First-principles data

crystal	symmetry	functional	abs. cross section per particle volume (small sphere in water, 400–700 nm) [μm²/μm³]	abs. cross section per particle volume (small sphere in water, 700–1350 nm) [μm²/μm³]
ordered In0.5Ga1.5Sn	No. 63	r2SCAN	7.0	1.4
Nb12MoAl3	Pmmm	r2SCAN	12	3.2
Rh3Mg7	No. 12	r2SCAN	19	6.5
Ga2CuHf2	No. 12	r2SCAN	18	5.2